DFT results

| Crystal | System | Functional | Remark | (+1/-1) charge transition level below the CBM [eV] |
|---|---|---|---|---|
| single Cl-for-O substitution in a low-density model of amorphous InGaZnO4 at 5.53 g/cm³ | O site, d(Ga–O) = 1.81, 1.90 Å and d(In–O) = 2.14 Å in the defect-free cell | DFT (r2SCAN) | a learned potential made the glass; not checked against measurements; one site in one model; the ion has left its site, so it's more like an interstitial near a neutral vacancy | -0.68 |